gas-phase reaction Ru(PhEt)(tBu-dad) → Ru(tBu-dad) + PhEt, PhEt: ethylbenzene, tBu-dad: 1,4-di-tert-butyl-1,4-diazabutadiene by a collision-limit estimate on PBE0-D3(BJ) (remark: not checked against measurements; a ground state's spin is unsure) -> log10 of an upper bound on the high-pressure rate constant in s⁻¹ (200 °C) -8.4, log10 of an upper bound on the high-pressure rate constant in s⁻¹ (300 °C) -3.2, log10 of an upper bound on the high-pressure rate constant in s⁻¹ (400 °C) 0.4
gas-phase reaction [Ta(OEt)5]2 → 2 Ta(OEt)5 by a collision-limit estimate on ωB97M-V//PBE0-D3(BJ) (remark: not checked against measurements) -> log10 of an upper bound on the high-pressure rate constant in s⁻¹ (200 °C) 2.7, log10 of an upper bound on the high-pressure rate constant in s⁻¹ (300 °C) 5.9, log10 of an upper bound on the high-pressure rate constant in s⁻¹ (400 °C) 8.2